* Hf3Fe2Ni intermetallic (No. 123), neutral Ni antisite on the Fe site, 24-atom cell, chemical potentials of the pure elements: MACE-MPA-0 (machine-learned potential) defect formation enthalpy ΔH_f -0.18 eV
* CuSbF6 (No. 225), neutral vacant F site, 32-atom cell, chemical potentials of the pure elements: SevenNet-l3i5 (machine-learned potential) defect formation enthalpy ΔH_f 2.59 eV
* Ga2Al3 (R-3m), neutral Al vacancy (next to 6 Al and 6 Ga), 65-atom cell, Al-rich: DFT-HSE06 (remark: doubtful: it includes the strain energy of another functional's geometry) defect formation enthalpy ΔH_f 0.12 eV
* Cd3ZnSe2Te2 (No. 25), neutral Cd antisite on the Zn site, 32-atom cell, chemical potentials of the pure elements: DFT-PBEsol defect formation enthalpy ΔH_f 0.04 eV
* LiZrMn2Se6 (P-3m1), neutral Se vacancy (next to 3 Mn), 30-atom cell, from the pure elements: MS0 (remark: doubtful: it includes the strain energy of another functional's geometry) defect formation enthalpy ΔH_f 0.92 eV
* CsInBr2 (cesium indium bromide) (No. 15), neutral vacant Br site, 32-atom cell, chemical potentials of the pure elements: DFT-HSE06 (remark: doubtful: it includes the strain energy of another functional's geometry) defect formation enthalpy ΔH_f 3.20 eV
* VCr3 (P4/mmm), neutral V vacancy, 32-atom cell, V-rich: r²SCAN-L (remark: doubtful: it includes the strain energy of another functional's geometry) defect formation enthalpy ΔH_f 3.90 eV
* La14AlSn intermetallic (No. 123), neutral interstitial He atom, 32-atom cell, chemical potentials of the pure elements: SevenNet-l3i5 (machine-learned potential) defect formation enthalpy ΔH_f -0.06 eV